{"compound": "clean amorphous InGaZnO4", "system": "surface In atom (bonded to 4 O, and to N of the adsorbate; 1.1 Å below the adsorbate-free surface's top heavy atom) beside intact adsorbed Hf(NMe2)4, coverage 0.86 per nm²", "method": "r2SCAN+rVV10", "remark": "one small patch, and a learned potential made the glass; partly dissociated, with a bond stretched by over 18%", "distance from In to its nearest bonded O neighbour [Å]": 2.00, "maximum In–O bond length [Å]": 2.32, "length of the In-N bond to the adsorbed species [Å]": 2.20}
{"compound": "a 5-layer stack of MoS2 in AbA CaC AbA BaB AcA stacking", "system": "sites lettered from the bottom, anions in capitals", "method": "rev-vdW-DF2", "remark": "not checked against measurements", "valence band maximum with respect to the top-surface vacuum level [eV]": -5.606, "CBM energy referenced to the top-surface vacuum level [eV]": -4.664}
{"compound": "NH2 on Ir(111) with 1.9 preadsorbed MeCp ligands per nm²", "system": "1.61 nm² cell", "method": "optB88-vdW//rev-vdW-DF2", "remark": "the same calculation in rev-vdW-DF2 missed its lab check on clean surfaces", "formation energy relative to NH3(g) and H2(g) [eV]": -0.20}
{"compound": "gas-phase conversion of MoCl5 to Mo(OOH)Cl4 via protonolysis by H2O2 with release of HCl", "method": "r2SCAN-D4//ωB97X-D3(BJ)", "remark": "the same calculation in ωB97M-V missed its lab check on transition metals' reaction enthalpies", "reaction enthalpy ΔH_r (298 K) [kJ mol⁻¹]": -35.6}
{"compound": "gaseous BF2(NH2)", "system": "name: aminodifluoroborane", "method": "binary-encounter-Bethe (BEB) theory on Hartree-Fock orbitals with an ωB97M-V threshold", "remark": "not checked against measurements", "electron-impact ionization rate constant (Maxwellian EEDF, T_e = 2 eV) [m³/s]": 4e-17, "electron-impact ionization rate constant (Maxwellian EEDF, T_e = 3 eV) [m³/s]": 4.1e-16, "electron-impact ionization rate constant (Maxwellian EEDF, T_e = 5 eV) [m³/s]": 3.6e-15, "electron-impact ionization rate constant (Maxwellian EEDF, T_e = 10 eV) [m³/s]": 2.5e-14}
{"compound": "a 6-atom W cluster on α-cristobalite SiO2(101) with 4.9 NH2 per nm²", "method": "r2SCAN+rVV10", "remark": "the surface is metastable, as it has a lower form; this method missed its lab check; reactions weren't searched for, so a lower one may exist", "energy difference E(surface bonds broken) − E(lowest intact form) [eV]": -0.97}
{"compound": "O-site vacancy in 1:1 In:Ga amorphous oxide (cation atomic ratio)", "system": "mean over sites", "method": "DD-PBE0", "remark": "a learned potential made the glass; not checked against measurements; in r2SCAN it would probably ionise first at most sites; a larger cell would probably lower r2SCAN's barrier at most sites", "lowest single-hop vacancy migration barrier, charge 0 [eV]": 1.87}
{"compound": "single gas-phase pair of neutral Cl and Pb atoms", "system": "lowest electronic state found, spin-unrestricted", "method": "scalar-relativistic r2SCAN", "expectation value of the S² operator with the atoms 1.3 Å apart": 0.76, "expectation value of the S² operator with the atoms 1.4 Å apart": 0.76, "expectation value of the S² operator with the atoms 1.5 Å apart": 0.76, "expectation value of the S² operator with the atoms 1.6 Å apart": 0.76, "expectation value of the S² operator with the atoms 1.8 Å apart": 0.75, "expectation value of the S² operator with the atoms 2 Å apart": 0.75}
{"compound": "MoCl4* + SiI3* → MoCl3* + SiClI3* step on the (110) surface of Mo3Si with Si termination", "method": "optB88-vdW//rev-vdW-DF2", "remark": "the same calculation in rev-vdW-DF2 missed its lab check", "activation barrier from reactants adsorbed at infinite separation [eV]": 1.07}
{"compound": "w-GaN:Y with Y at 16.7% of cation sites", "system": "(0001) film at +2% biaxial strain, one quasi-random Ga40Y8N48 cell, single domain", "method": "GGA-PBEsol", "remark": "not checked against measurements", "e33 [C/m2]": 1.76, "e31 [C/m2]": -0.43, "e15 [C/m2]": -0.21, "effective piezoelectric stress coefficient e31,f of a clamped film [C/m2]": -1.16}
{"compound": "electron-impact dissociative attachment of TeHCl gas forming TeCl and H⁻", "method": "CCSD(T)//ωB97X-D3(BJ)", "remark": "not checked against measurements", "thermochemical threshold at 0 K [eV]": 1.85}
{"compound": "distorted form of the adsorbate-free c-TaN(100) surface", "system": "O atom (in C2H3O; bonded to C, and to Ta of the surface) of reacted acetic acid (split into C2H3O (on Ta) and OH (on Ta)), coverage 0.65 per nm²", "method": "r2SCAN+rVV10", "remark": "the thin slab distorts; the surface is metastable, as it has a lower form; other products may be lower", "O-C bond distance [Å]": 1.29, "d(O–Ta_surf) [Å]": 2.13, "vertical position with respect to the top non-H surface atom prior to adsorption [Å]": 1.4}
{"compound": "free-standing SnO2(101) thin film (rutile, P42/mnm, 6 cation layers)", "system": "with 1 HF taken up on each face per 27 Å² cell", "method": "LDA on r2SCAN+rVV10 geometries", "remark": "not checked against measurements", "surface energy γ (mean of both faces, relative to the crystal and free HF at 0 K) [J m-2]": 0.4, "energy with respect to bulk rutile (P42/mnm) and gas-phase HF at 0 K [meV per cation]": 108.9, "E_ads per HF on the clean slab (negative if exothermic) [eV]": -2.402}
{"compound": "Ir(acac)3 adsorbed on Al/Ir-terminated IrAl(110)", "system": "acac: acetylacetonate", "method": "rev-vdW-DF2", "remark": "this method missed its lab check", "surface binding energy of the adsorbate, E_b (negative if bound) [eV]": -1.27, "E_f (vs. Ir(s), CH4(g), H2O(g), H2(g)) [eV]": 16.01}
{"compound": "H-passivated Si(111) with a single H on every outermost Si atom", "system": "reaction Si-H* + BCl3 → Si-BCl2* + HCl (ligand exchange on a hydrogen-ended surface), 1.15 nm² cell", "method": "HSE06-D3(BJ)//r2SCAN+rVV10", "remark": "its k-points omit Γ, so the gap may be too wide", "calculated E_gap (thin slab, incl. surface states, before reaction) [eV]": 1.85, "slab HOMO energy vs. vacuum before reaction [eV]": -5.27, "E_LUMO of the slab vs. vacuum (before the step) [eV]": -3.42, "calculated thin-slab band gap with surface states for the activated complex [eV]": 1.86, "calculated HOMO–LUMO gap of the thin slab after reaction (including surface states, any gaseous by-product removed) [eV]": 1.86, "slab HOMO energy vs. vacuum after reaction (any gas-phase product removed) [eV]": -5.42}
{"compound": "vitreous ZrO2", "system": "one Ne atom, at one cell's lowest site, centred 2.28 Å from the nearest atom of the undisturbed glass, closest contact Ne to O 2.48 Å", "method": "r2SCAN+rVV10", "remark": "not checked against measurements; a learned potential made the glass", "solution energy (relative to the free gas, negative if bound) [eV]": 0.29, "change in zero-point energy on dissolution [eV]": 0.03}